- BaZnAuGa2 [Imm2]: HSE06 hybrid DFT energy of formation -0.49 eV per atom
- Ni7CoTi4 [P2/m]: HSE06 hybrid DFT volume 12.1 Å³ per atom